Computed values

* gas-phase reaction BH2F → BH2 + F: a collision-limit estimate on CCSD(T)//PBE0-D3(BJ) (remark: not checked against measurements) maximum possible log10 k∞ at 200 °C, k∞ in s⁻¹ -60.7, maximum possible log10 k∞ at 300 °C, k∞ in s⁻¹ -47.1, maximum possible log10 k∞ at 400 °C, k∞ in s⁻¹ -37.6
* gas-phase reaction ZrCl3(NH2) → ZrCl3 + NH2: a collision-limit estimate on r²SCAN-D4//PBE0-D3(BJ) (remark: not checked against measurements) maximum possible log10 k∞ at 200 °C, k∞ in s⁻¹ -27.4, maximum possible log10 k∞ at 300 °C, k∞ in s⁻¹ -19.7, maximum possible log10 k∞ at 400 °C, k∞ in s⁻¹ -14.3
* the gas-phase reaction Mo(iBu)Cl5 → MoCl5 + iBu: a collision-limit estimate on ωB97M-V//PBE0-D3(BJ) (remark: not checked against measurements; unsure, as CCSD(T) disagrees; at the collision or kT/h limit) maximum possible log10 k∞ at 200 °C, k∞ in s⁻¹ 13.0, maximum possible log10 k∞ at 300 °C, k∞ in s⁻¹ 13.1
* gas-phase reaction Ru(MeCp)2 → Ru(MeCp) + MeCp: a collision-limit estimate on ωB97M(2)//PBE0-D3(BJ) (remark: not checked against measurements; far from the other functionals) maximum possible log10 k∞ at 200 °C, k∞ in s⁻¹ -46.7, maximum possible log10 k∞ at 300 °C, k∞ in s⁻¹ -34.8, maximum possible log10 k∞ at 400 °C, k∞ in s⁻¹ -26.3
* the gas-phase reaction WHF5 → WF5 + H: a collision-limit estimate on r²SCAN-D4//PBE0-D3(BJ) (remark: not checked against measurements) maximum possible log10 k∞ at 200 °C, k∞ in s⁻¹ -7.5, maximum possible log10 k∞ at 300 °C, k∞ in s⁻¹ -3.2, maximum possible log10 k∞ at 400 °C, k∞ in s⁻¹ -0.1
* gas-phase reaction Pt(allyl)2 → Pt(allyl) + allyl: a collision-limit estimate on ωB97M-V//PBE0-D3(BJ) (remark: not checked against measurements) maximum possible log10 k∞ at 200 °C, k∞ in s⁻¹ -22.5, maximum possible log10 k∞ at 300 °C, k∞ in s⁻¹ -14.9, maximum possible log10 k∞ at 400 °C, k∞ in s⁻¹ -9.6
* gas-phase reaction ZnMe(OtBu) → Zn(OtBu) + Me: a collision-limit estimate on ωB97M(2)//PBE0-D3(BJ) (remark: not checked against measurements) maximum possible log10 k∞ at 200 °C, k∞ in s⁻¹ -17.7, maximum possible log10 k∞ at 300 °C, k∞ in s⁻¹ -11.5, maximum possible log10 k∞ at 400 °C, k∞ in s⁻¹ -7.2
* gas-phase reaction In(hfac) → In + hfac, hfac: hexafluoroacetylacetonato: a collision-limit estimate on CCSD(T)//PBE0-D3(BJ) (remark: not checked against measurements; spin-orbit coupling is treated only roughly) maximum possible log10 k∞ at 200 °C, k∞ in s⁻¹ -27.9, maximum possible log10 k∞ at 300 °C, k∞ in s⁻¹ -20.0, maximum possible log10 k∞ at 400 °C, k∞ in s⁻¹ -14.5
* the gas-phase reaction Ru(acac)3 → Ru(acac)2 + acac, acac: acetylacetonato: a collision-limit estimate on ωB97M-V//PBE0-D3(BJ) (remark: not checked against measurements) maximum possible log10 k∞ at 200 °C, k∞ in s⁻¹ -12.9, maximum possible log10 k∞ at 300 °C, k∞ in s⁻¹ -6.9, maximum possible log10 k∞ at 400 °C, k∞ in s⁻¹ -2.7
* gas-phase reaction In(SH)3 → In(SH)2 + SH: a collision-limit estimate on PBE0-D3(BJ) (remark: not checked against measurements) maximum possible log10 k∞ at 200 °C, k∞ in s⁻¹ -14.5, maximum possible log10 k∞ at 300 °C, k∞ in s⁻¹ -8.8, maximum possible log10 k∞ at 400 °C, k∞ in s⁻¹ -4.8
* gas-phase reaction TiBr3 → TiBr2 + Br: a collision-limit estimate on r²SCAN-D4//PBE0-D3(BJ) (remark: not checked against measurements) maximum possible log10 k∞ at 200 °C, k∞ in s⁻¹ -26.0, maximum possible log10 k∞ at 300 °C, k∞ in s⁻¹ -18.5, maximum possible log10 k∞ at 400 °C, k∞ in s⁻¹ -13.3
* gas-phase reaction PMe3 → PMe2 + Me: a collision-limit estimate on r²SCAN-D4//PBE0-D3(BJ) (remark: not checked against measurements) maximum possible log10 k∞ at 200 °C, k∞ in s⁻¹ -12.0, maximum possible log10 k∞ at 300 °C, k∞ in s⁻¹ -6.6, maximum possible log10 k∞ at 400 °C, k∞ in s⁻¹ -2.8